Simulation summary

Calculations on orthorhombic MgPb intermetallic (Pmma, No. 51) (+1% uniaxial strain along [010]) with PBEsol yield a D(E) averaged from about 0.2 eV below to about 0.2 eV above E_F of 0.418 states/eV per atom and an average electron speed at the Fermi level of 11.65 10⁵ m/s. Calculations on cubic cesium cadmium mercury fluoride (Cs2CdHgF6) (Fm-3m, No. 225) with PET-MAD-S 1.6 (machine-learned potential) yield a V/N of 18.6 Å^3/atom. With PBEsol, we obtain for trigonal Si3Ge2Sn (P3m1, No. 156) (+0.75% uniaxial strain along [1-100]) a unit-cell edge length a of 4.049 Å, a c lattice constant of 19.74 Å, a crystallographic density D_x of 4.146 g/cm3, an average distance from each atom to its closest neighbor of 2.432 Å, a shortest center-to-vertex distance in the Ge coordination polyhedron of 2.396 Å and a longest Ge bond length in the first coordination shell of 2.642 Å. With LDA, we obtain for orthorhombic magnesium cadmium zinc oxide (MgCdZn2O4) (Pmm2, No. 25) a longest O bond length in the first coordination shell of 2.171 Å.